{"formula": "tetragonal CoFe4Ni2Pt", "sg": "P4/mmm, No. 123", "case": "boron substitutional on nickel (next to 8 Fe and 4 Pt), 1 in 8", "xc": "r²SCAN", "remark": "doubtful: it includes the strain energy of another functional's geometry", "ΔE_sub [eV]": 1.5}
{"formula": "tetragonal HfO4Zr", "sg": "P-4m2, No. 115", "case": "titanium substitutional on zirconium, 1 in 4", "xc": "SevenNet-0 (machine-learned potential)", "ΔE_sub [eV]": 1.0}
{"formula": "rhombohedral AlAsGaN", "sg": "R3m, No. 160", "case": "mercury substitutional on aluminum, 1 in 7", "xc": "GGA-PBEsol", "ΔE_sub [eV]": 1.0}
{"formula": "C15 CaPd2", "sg": "Fd-3m", "case": "Ni substituting for Pd, 1 in 16", "xc": "GGA-PBE", "ΔE_sub [eV]": 0.7}
{"formula": "WC-type CTa", "case": "selenium substitutional on carbon, 1 in 18", "xc": "GGA-PBE", "ΔE_sub [eV]": 0.2}
{"formula": "trigonal PtSSe3Sn", "sg": "P3m1, No. 156", "case": "phosphorus substitutional on selenium (site 1 of 3), 1 in 12", "xc": "r2SCAN+rVV10", "remark": "doubtful: it includes the strain energy of another functional's geometry", "ΔE_sub [eV]": 0.8}
{"formula": "rhombohedral CSi7", "sg": "R3, No. 146", "case": "aluminum substitutional on carbon, 1 in 4", "xc": "GGA-PBE", "ΔE_sub [eV]": -0.3}
{"formula": "rock-salt AgCl", "sg": "Fm-3m", "case": "Se substituting for Cl, 1 in 16", "xc": "PET-MAD-S 1.6+D3(BJ) (machine-learned potential)", "remark": "doubtful", "ΔE_sub [eV]": 1.1}